First-principles data

| Formula | Space group | System | Functional | Remark | Result |
|---|---|---|---|---|---|
| (1 0 0)-oriented Sc$_{5}$SnTe$_{5}$ surface | C2/m, no. 12 | 12.2 Å thick film | vdW-DF-C09 | - | density of states within about 0.2 eV of the Fermi level 0.416 states/eV per atom |
| (0 0 1)-oriented Ti$_{5}$O$_{2}$ surface | C2/c, no. 15 | 5.4 Å thick film | HSE06 | - | density of states within about 0.2 eV of the Fermi level 0.463 states/eV per atom |
| Sn$_{3}$AsTe$_{2}$ | - | (110)-oriented slab, ~12 Å thick, indexed on the ordered crystal's axes, outermost Sn replaced by Pb | PBEsol | doubtful | density of states within about 0.2 eV of the Fermi level 0.421 states/eV per atom |
| (1 0 0)-oriented Ti$_{2}$VGe$_{2}$ surface | P4/mbm, no. 127 | 9.8 Å thick film | r2SCAN+D3(BJ)-ATM | - | density of states within about 0.2 eV of the Fermi level 0.583 states/eV per atom; spin polarisation near the Fermi level -31.65 %; largest spin moment on one atom 2.193 μB |
| (1 1 0)-oriented HfTi$_{2}$Sb surface | Cmcm, no. 63 | 7.6 Å thick film | r2SCAN+D3(BJ)-ATM | - | density of states within about 0.2 eV of the Fermi level 1.216 states/eV per atom |
| (1 0 0)-oriented AgAl surface | P4/nmm, no. 129 | 4.3 Å thick film | PBEsol | doubtful | density of states within about 0.2 eV of the Fermi level 0.401 states/eV per atom |
| CeCoGeH | - | (100)-oriented slab, approximately 10 Å thick, with Sm on the outermost Ce sites | PBEsol | - | density of states within about 0.2 eV of the Fermi level 1.603 states/eV per atom; spin polarisation near the Fermi level 52.82 %; largest spin moment on one atom 5.363 μB |
| YTaN2 | P63/mmc | (11-20) surface, 7.9 Å film | vdW-DF3-opt1 | - | density of states within about 0.2 eV of the Fermi level 0.387 states/eV per atom |
| (1 0 0)-oriented Ti$_{3}$TaW$_{4}$ surface | Cmm2, no. 35 | 7.9 Å thick film | optB88-vdW | - | density of states within about 0.2 eV of the Fermi level 1.203 states/eV per atom |
| ScPdAu$_{4}$ | - | (010)-oriented slab, ~9 Å thick, indexed on the ordered crystal's axes, outermost Au replaced by Zn | r²SCAN | - | density of states within about 0.2 eV of the Fermi level 0.488 states/eV per atom |
| MnCoSn4 | - | (100) film, about 10 Å thick, with In for the outermost Sn | r²SCAN | - | density of states within about 0.2 eV of the Fermi level 0.473 states/eV per atom; spin polarisation near the Fermi level -26.16 %; largest spin moment on one atom 4.129 μB |
| Fe$_{3}$Ir | - | (100)-oriented slab, thickness ≈ 8 Å, indexed as {0001} in the underlying hexagonal cell | TASK | - | density of states within about 0.2 eV of the Fermi level 0.934 states/eV per atom; spin polarisation near the Fermi level -59.98 %; largest spin moment on one atom 3.171 μB |
| (1 1 0)-oriented PdNiZnIn surface | F-43m, no. 216 | 10.9 Å thick film | LDA | - | density of states within about 0.2 eV of the Fermi level 0.504 states/eV per atom |
| Nb$_{4}$SnC$_{2}$P | P-6m2, no. 187 | - | PBEsol | - | density of states within about 0.2 eV of the Fermi level 0.417 states/eV per atom; shear modulus (Hill average) 108.1 GPa; Young's modulus (Hill average) 274.8 GPa; elastic constant C11 323.6 GPa; elastic constant C12 104.2 GPa; elastic constant C13 158.4 GPa |
| HfTaSi | P4/nmm | (100) surface, 9.5 Å film | HISS | - | density of states within about 0.2 eV of the Fermi level 0.613 states/eV per atom |
| AuCu | R-3m | (10-10) surface, 12.2 Å film | PBEsol | - | density of states within about 0.2 eV of the Fermi level 0.307 states/eV per atom |
| (11-20)-oriented ZrNb$_{2}$WN$_{4}$ surface | P3m1, no. 156 | 7.4 Å thick film | HSE06 | - | density of states within about 0.2 eV of the Fermi level 0.233 states/eV per atom |
| (11-20)-oriented ScZrP$_{2}$ surface | R-3m, no. 166 | 3.7 Å thick film | r²SCAN | doubtful | density of states within about 0.2 eV of the Fermi level 0.490 states/eV per atom |
| (10-10)-oriented Zr$_{2}$V$_{3}$Ir surface | P6$_{3}$/mmc, no. 194 | 13.3 Å thick film | HSE06 | - | density of states within about 0.2 eV of the Fermi level 0.765 states/eV per atom |
| Zr$_{3}$Ta$_{2}$AlC$_{2}$ | P3m1, no. 156 | - | r²SCAN | - | density of states within about 0.2 eV of the Fermi level 0.613 states/eV per atom |
| (0001)-oriented PtNi$_{2}$Cu$_{3}$ surface | R-3m, no. 166 | 12.5 Å thick film | r2SCAN+rVV10 | - | density of states within about 0.2 eV of the Fermi level 0.613 states/eV per atom; largest spin moment on one atom 0.751 μB |
| (1 0 0)-oriented Nb$_{5}$Sn surface | Cmmm, no. 65 | 6.9 Å thick film | PBEsol | - | density of states within about 0.2 eV of the Fermi level 1.094 states/eV per atom |
| AgCuGa4 | P4/mmm | (101) surface, 3.4 Å film | r²SCAN | doubtful | density of states within about 0.2 eV of the Fermi level 0.430 states/eV per atom |
| (1 1 0)-oriented Au$_{3}$InSb$_{2}$ surface | I4/mmm, no. 139 | 5.6 Å thick film | r2SCAN+SOC | - | density of states within about 0.2 eV of the Fermi level 0.555 states/eV per atom |